First-principles data

We ran optB88-vdW on ZnCdMgSe₂S [C2, monoclinic] (remark: doubtful: it includes the strain energy of another functional's geometry) and found that its mixing energy relative to MgCdZnS₃ and MgCdZnSe₃ in the Imm2 structure is 7.773 meV per atom.